DFT results

Li2Nd2Ge3 (space group Cmcm) by r2SCAN meta-GGA (remark: 4f levels left out) => theoretical band gap 0.00 eV